compound  symmetry  case  functional  remark  result
Co1 Fe1 Si2 Sr1  I-4m2  under biaxial strain of +1.5% in the (001) plane  HISS  -  density of states within about 0.2 eV of the Fermi level 0.262 states/eV per atom; energy relative to the unstrained cell 6.698 meV/atom; mean in-plane stress, positive in tension 4.204 GPa
C1 Ge1 Pb1 Sn1  P-4m2  -  DFT-r2SCAN  -  density of states within about 0.2 eV of the Fermi level 0.179 states/eV per atom
Hf1 Mo1 Si1  Fmmm  -  r2SCAN+SOC  -  density of states within about 0.2 eV of the Fermi level 0.656 states/eV per atom
Co1 Re2 Zn1  P4mm  in the unit cell of Mn2CoZn  DFT-PBEsol  -  density of states within about 0.2 eV of the Fermi level 0.764 states/eV per atom; mean Fermi velocity 3.531 10⁵ m/s
Ga1 P1 S2 Y4  P2/m  -  DFT (LDA)  -  density of states within about 0.2 eV of the Fermi level 0.296 states/eV per atom
Hg1 Mg1 S4 Sn2  P2/m  -  DFT-PBEsol  -  density of states within about 0.2 eV of the Fermi level 0.200 states/eV per atom; shear modulus (Hill average) 19.71 GPa; Young's modulus (Hill average) 53.97 GPa; Poisson's ratio (Hill average) 0.369; longitudinal speed of sound in a polycrystal 4.073 km/s; transverse speed of sound in a polycrystal 1.854 km/s
Pt1 Ru3 Si3 Zr2  Amm2  -  AM05  -  density of states within about 0.2 eV of the Fermi level 0.609 states/eV per atom
Au1 Cd1 Cs2 I1  P4/nmm  -  DFT-PBEsol  -  density of states within about 0.2 eV of the Fermi level 0.287 states/eV per atom
MgRh2In  Fm-3m  -  SG4  -  density of states within about 0.2 eV of the Fermi level 0.332 states/eV per atom; mean Fermi velocity 6.927 10⁵ m/s
Ni4 Ru1 Ta1  F-43m  -  DFT-PBEsol  doubtful: the average over energy may be far from the value at the Fermi level itself, and can even change the other way  density of states within about 0.2 eV of the Fermi level 1.112 states/eV per atom
Ge1 Si1 Ta2  Amm2  -  DFT-PBEsol  -  density of states within about 0.2 eV of the Fermi level 0.655 states/eV per atom; shear modulus (Hill average) 61.61 GPa; Young's modulus (Hill average) 166.7 GPa; Drude plasma energy (mean over directions) 5.199 eV; resistivity times mean free path, ρλ (mean over directions) 9.501 10⁻¹⁶ Ω m²; Poisson's ratio (Hill average) 0.353
Y3SbTe2  Immm  -  DFT-HSE06  -  density of states within about 0.2 eV of the Fermi level 0.399 states/eV per atom
Ag3 Ca1 Ge1  P4mm  -  WC  -  density of states within about 0.2 eV of the Fermi level 0.471 states/eV per atom
Ca1 P1 Rh1  P6_3/mmc  -  DFT-r2SCAN  -  density of states within about 0.2 eV of the Fermi level 0.646 states/eV per atom; Drude plasma energy (mean over directions) 5.770 eV; Drude plasma energy (in the basal plane) 6.859 eV; Drude plasma energy (along c) 2.404 eV; resistivity times mean free path, ρλ (mean over directions) 10.16 10⁻¹⁶ Ω m²; resistivity times mean free path, ρλ (in the basal plane) 7.511 10⁻¹⁶ Ω m²
Ga1 Li3  Fm-3m  -  rMS-RPBEl  -  density of states within about 0.2 eV of the Fermi level 0.397 states/eV per atom; mean Fermi velocity 8.218 10⁵ m/s
CePdBi  P63/mmc  on the lattice of CePdSb  DFT (LDA)  -  density of states within about 0.2 eV of the Fermi level 3.587 states/eV per atom; spin polarisation near the Fermi level 83.62 %; largest spin moment on one atom 0.814 μB
Rh1 Ru2  P-6m2  -  rSCAN  -  density of states within about 0.2 eV of the Fermi level 0.927 states/eV per atom
C1 N2 Nb1 Ru2  Amm2  -  SCAN  -  density of states within about 0.2 eV of the Fermi level 0.535 states/eV per atom
Ag1 Pd2 W1  P4/mmm  under biaxial strain of +1.5% in the (001) plane  TPSS  -  density of states within about 0.2 eV of the Fermi level 0.460 states/eV per atom; mean Fermi velocity 5.556 10⁵ m/s
C1 Ge1 Si2  Pmm2  -1.5% [010] uniaxial strain  vdW-DF  -  density of states within about 0.2 eV of the Fermi level 0.058 states/eV per atom; uniaxial stress, positive in tension -2.806 GPa
Al1 Te1  Fm-3m  -  DFT (LDA)  -  density of states within about 0.2 eV of the Fermi level 0.422 states/eV per atom; mean Fermi velocity 10.30 10⁵ m/s; energy relative to the R3m structure 78.13 meV/atom
Pd1 Ru1 Si1  F-43m  -  DFT-r2SCAN  -  density of states within about 0.2 eV of the Fermi level 0.653 states/eV per atom; mean Fermi velocity 5.440 10⁵ m/s; shear modulus (Hill average) 68.23 GPa; Young's modulus (Hill average) 184.7 GPa; elastic constant C11 386.5 GPa; elastic constant C12 122.0 GPa
Ti3MoAl2  P4/mmm  on the lattice of Ti3MoGa2  DFT-HSE06  -  density of states within about 0.2 eV of the Fermi level 0.401 states/eV per atom
Mo1 Pd3  P6_3/mmc  -  DFT-PBEsol  -  density of states within about 0.2 eV of the Fermi level 0.898 states/eV per atom; shear modulus (Hill average) 94.39 GPa; Young's modulus (Hill average) 250.2 GPa; elastic constant C11 386.5 GPa; elastic constant C12 185.1 GPa; elastic constant C13 145.9 GPa